* PdMgTe (F-43m, cubic), (310) slab: DFT-r2SCAN surface formation energy 0.72 J/m²
* langasite-type BTGS: DFT-r2SCAN density 5.48 g cm⁻³, decomposition energy (negative if stable) -23 meV per atom, energy of cohesion 6.03 eV per atom